Simulation summary

SrIr₄Ga₂Ge₄ in I4̄2m, no. 121 by r2SCAN shifted to the HSE06 gap -> refractive index at long wavelengths 4.40, electronic permittivity 19.3, refractive index at 589 nm 4.45, birefringence at long wavelengths 0.293, birefringence at 589 nm 0.205, onset of direct absorption at 1 per μm 0.77 eV
SrCuInS₃ in P2₁/m, no. 11 by r²SCAN -> bulk modulus 58 GPa
FeVSe₂ in P2₁/c, no. 14 by r2SCAN+rVV10 -> field gradient Vzz (Fe) 5.37 ×10²¹ V/m², field gradient's asymmetry (Fe) 0.43, field gradient Vzz (V) -4.03 ×10²¹ V/m², field gradient's asymmetry (V) 0.90, quadrupole coupling size (V) 5.07 MHz, highest NQR line (V) 0.992 MHz
Y₃Au₄ in R3̄, no. 148 by r²SCAN -> states at the Fermi level per eV per atom of its element (Y 4d) 0.62, states at the Fermi level per eV per atom of its element (Au 5d) 0.050
TaNb₂Mo₃ in P4/mmm, no. 123 by r²SCAN -> width of hyperbolic range 0.00 eV, mean interband ε2 from 800 to 2500 nm 32
Ca₂Pd₃SnGe₄ in P4̄m2, no. 115 by r²SCAN -> absorption of a small sphere in water (400 to 700 nm) 19 μm²/μm³, absorption of a small sphere in water (700 to 1350 nm) 6.7 μm²/μm³
Y₃Pd₂Ag₃ in P6̄2m, no. 189 by r²SCAN -> formation energy -0.6 eV per atom
DyPt₃B in P4mm, no. 99 by r²SCAN -> volume 16 Å³ per atom
NbBSe in R-3m by HSE06 -> calculated band gap 0.0 eV
HfMnCo₂ in P4/mmm, no. 123 by r²SCAN -> magnetisation 1.08 T, spin polarisation at Fermi level 45 %
Y₂CuSn in P2₁/m, no. 11 by r²SCAN -> mean Bader charge (Y) 1.53 e, mean Bader charge (Cu) -1.29 e, mean Bader charge (Sn) -1.76 e
IrSe₂F in C2/m, no. 12 by r2SCAN shifted to the HSE06 gap -> refractive index at 589 nm (along b) 2.77, refractive index at 589 nm (at 46° from c) 3.86, refractive index at 589 nm (at 41° from a) 4.82